Simulation summary

With r2SCAN+rVV10, we obtain for the reaction O-H* + Al(NMe2)3 → O-Al(NMe2)2* + HNMe2 (first ligand exchange) on α-cristobalite SiO2(101) slab with 4.9 single Si–OH groups per square nanometer of surface (1.63 nm² cell) a length of the new Al-O bond in the product of 1.70 Å.